First-principles data

We ran ωB97M-V/SMD//B3LYP-D4 on the aqueous cleavage of the Si-O bond of SiF3-OSiH3 (a cluster model of SiO2) by water (helped by HF) (3 further explicit waters, etchant at 1 mol/L, an alternative to the lowest path found, associative path) (remark: this method missed its lab check) and found that its ΔG‡(25 °C, largest rise from reactants or any earlier minimum) is 46.9 kJ mol⁻¹.
We ran RPBE on rescaled r2SCAN geometries on interstitial H paired with interstitial O in cubic ruthenium monoaluminide (RuAl) [Pm-3m, #221] (CsCl-type, 108 sites, 3.76 Å separation, no host atom shared as a neighbour, H surrounded by 2 Ru and 2 Al, O by 2 Al and 2 Ru) (remark: not checked against measurements) and found that its Eb (positive if bound) is -0.073 eV.
When an unsupported 6-cation-layer ZrO2 (001) slab cleaved from the antipolar Pbca phase ((hkl) on the 10.1 × 5.3 × 5.1 Å cell, no adsorbates, 1 Si replacing Zr per 53 Å² in-plane cell, dopants in the mid-film layers) is calculated with r2SCAN+rVV10 (remark: not checked against measurements), the mean effective coordination number (ECoN) of Si is 4.0, the average bond length around silicon is 1.659 angstrom, the average q_Bader(Si) is 3.20 e and the average bond vector change in regions remote from the dopants is 0.09 angstrom.
When the etch step (*Ge)GeF3 + HF(g) + NH3(g) → *GeH + GeF4(g) + NH3(g) (HF breaking the last Ge-Ge back bond, with NH3 as the proton's relay; once the site has reacted with 2 HF) on Ge(111) surface with each topmost Ge atom bonded to one H atom (in-plane cell area of 1.25 nm²) is calculated with rev-vdW-DF2//r2SCAN+rVV10 (remark: r2SCAN+rVV10 missed its lab check on barriers; a higher saddle may lie on the way; a lower path may exist; the saddle covers only a later part of the step), the barrier height ΔE‡ above the adsorbed pre-reaction complex is 1.43 eV and the transition state energy ETS referenced to the free reactants is 0.35 eV.
When anatase TiO2 with 1 In for Ti and 1 P for Ti in 16 formula units (lowest arrangement found, stress-free, space group Pm, the ideal anatase cell's axes a ≤ b, single domain at 0 K and fixed strain) is calculated with DFT (LDA) (remark: the same calculation in r2SCAN+rVV10 missed its lab check; the cell is polar, so this may be a frozen ferroelectric's response), the effective k value along a over ±1 MV/cm is 55.2, the a-axis polarisation induced by a field of 1 MV/cm is 4.80 μC/cm2 and the energy-storage density W at E = 1 MV/cm (E ∥ a) is 2.31 J/cm³.
We ran DFT-HSE06 on an interstitial Si atom in cubic ordered AlSb0.75As0.25 [P-43m, #215] (ordered compound, μi set to the pure elements) (remark: a lower state may be missing; not checked against measurements) and found that its formation energy (EF = Eg/2) is 2.66 eV, its q minimizing the formation energy E_f(q) at EF = Eg/2 above the VBM is 2 e, its formation energy in the +2 charge state with the Fermi level at the valence band maximum is 1.24 eV, its formation energy in the 0 charge state with the Fermi level at the valence band maximum is 3.26 eV and its formation energy in the -2 charge state with the Fermi level at the valence band maximum is 6.03 eV.
When an Y atom occupying a Zr lattice site in monoclinic zirconium(IV) oxide (overall spin moment 2 μB when the defect charge is +1, 1 μB when it is 0, metastable arrangement when it is +1) is calculated with HISS (remark: the same atoms are lower as another defect; the host itself traps this carrier about as well; this method missed its lab check), the trap level Et − Ev (+1/0) is 0.75 eV and the trap depth Ec − Et (+1/0) is 5.39 eV.
We ran ωB97M-V/C-PCM//B3LYP-D4 on B–O bond cleavage in B(OH)2-OSi(OH)3 (a borosilicate glass cluster model) by HF in aqueous solution (associative pathway, 6 additional explicit waters, etchant concentration 1 mol/L) (remark: this method missed its lab check) and found that its Gibbs free energy of the reactant complex relative to the separated reactants at 25 °C is 8.4 kJ mol⁻¹, its Gibbs free energy of the first transition state (B-F bond formation and H transfer) relative to the separated reactants at 25 °C is 50.6 kJ mol⁻¹, its ΔG of the first intermediate (adduct) vs. separated reactants at 25 °C is 18.8 kJ mol⁻¹, its TS2 free energy referenced to the free reactants (H-transfer step, T = 25 °C) is 38.1 kJ mol⁻¹, its Gibbs free energy change from the separated reactants to the second intermediate, an adduct, at 25 °C is 27.3 kJ mol⁻¹ and its free energy of the third transition state (B-O bond breaking) with respect to the isolated reactants at 25 °C is 32.6 kJ mol⁻¹.
When interstitial Rh in monoclinic HfO2 [P21/c] (charge +2, spin 1/2, about Ci symmetry, nucleus: O with 4 Hf at 2.18 to 2.28 Å, 2.61 Å from the atom with the most spin, mean of 2 alike) is calculated with r2SCAN on HSE06 geometries (remark: in a test radical the isotropic part was over 25% off the all-electron value), the ¹⁷O Fermi contact term is -45.5 MHz and the anisotropic ¹⁷O hyperfine coupling constant b (A∥ = a + 2b) is -13.0 MHz.
When the band of the symmetric C-H stretch of CH3 bonded to three Mo (one mode per cell) at the reacting site before the step Me* + H* → CH4 (earlier: CH4 dissociates at a bond to H) on Mo(110) (clean) (simulation cell of 1.1 nm²) is calculated with r2SCAN+rVV10, the average bond length for the stretching mode is 1.120 angstrom and the k∥ (Cartesian, interatomic, along the bond) is 23.9 eV/Å².
We ran RPBE on diffusion of the pair of substitutional Fe and a vacancy on Ti sites along the Σ3 (112)[1-10] symmetric tilt grain boundary in rock-salt TiN (remark: not checked against measurements) and found that its E_segr vs the same defect in bulk TiN (<0 = bound) is -1.45 eV.
We ran HSE06 (relaxed in HSE06) on F on O's site in amorphous InGaZnO4 of low density (5.24 g/cm³) (at an O site originally bonded to Zn at 2.00 Å, In at 2.04 Å, In at 2.05 Å) (remark: a learned potential made the glass; not checked against measurements; one site in one model) and found that its Fermi level, counted upwards from the conduction band minimum, at which the ion takes two electrons and parts into a neutral O vacancy and a distant ion (charge +1) is 0.30 eV.
When a free-standing (001) film of 10 cation layers cut from rutile (P42/mnm) TiO2 (2×2 cell, with 2 × (3 O replaced by 2 N) on each face per 84 Å² cell) is calculated with LDA on r2SCAN+rVV10 geometries (remark: not checked against measurements; these methods wrongly put other TiO2 phases below rutile), the energy relative to bulk rutile (P42/mnm) and free NH3 and H2O at 0 K is 887.2 meV per cation.
When an O atom (bonded to 4 In; 2.82 Å from the defect) at interstitial H (charge +1; as a hydroxyl; nearest metals In at 2.4 Å, In at 2.4 Å, In at 2.5 Å, In at 2.7 Å and In at 3.5 Å) in amorphous form of In2O3 is calculated with DFT-r2SCAN (remark: not checked against measurements; a learned potential made the glass; the structure isn't a minimum in HSE06; without the cell's charged background, about 0.2 eV higher per unit of positive charge; with the core hole its sign may differ), the initial-state O 1s core-level binding energy shift relative to the O average in the defect-free film is -0.20 eV and the ΔEB(O 1s, initial state) with respect to the same site in the defect-free cell is 0.10 eV.
When Ni(cyclo[CCHCHCHCH])(NO) adsorbed on Ni/Si-terminated NiSi(010) (axes b < a < c) is calculated with optB88-vdW//rev-vdW-DF2 (remark: the same calculation in rev-vdW-DF2 missed its lab check; an adsorbate's ring lies on the surface, and has nearly left its metal), the formation energy relative to Ni(s), CH4(g), NH3(g), H2O(g) and H2(g) is 6.57 eV.
We ran DFT-r2SCAN on Sn on Si's site next to interstitial N in diamond cubic Si [Fd-3m] (net spin 0 μB at charge +1 and 1 μB at charge 0) (remark: such values missed their lab check) and found that its FWHM at 0 K of the luminescence from electron capture by a centre of charge +1 is 0.10 eV and its emission FWHM at 0 K for hole capture in charge state 0 is 0.10 eV.